First-principles data

compound, system, method, remark, transition level above valence band of amorphous InGaZnO4 (-1/-2) [eV]
an O vacancy with 2 N in place of 2 O beside it near the interface of amorphous SiO2 on amorphous InGaZnO4 (model 2), 0.5 Å into the amorphous InGaZnO4 from interface 2, HSE06, one site in one model; a metastable level; the glass itself may hold the carrier; the defect moves or rebonds away from this site; includes a wider rearrangement of the stack; this method missed its lab check, 1.96